Crystal	Space group	Theory	Result
Hf2S2SeTe	Pm	PET-OMat-S+D3(BJ) (machine-learned potential)	GH 24.92 GPa; aggregate Young's modulus Y (VRH) 59.93 GPa; VRH Poisson's ratio 0.203
ScGeSe	P4/nmm	MACE-MPA-0 (machine-learned potential)	GH 47.67 GPa; aggregate Young's modulus Y (VRH) 115.1 GPa; second-order elastic constant C11 162.0 GPa; second-order elastic constant C12 45.91 GPa; second-order elastic constant C13 31.97 GPa; second-order elastic constant C33 82.15 GPa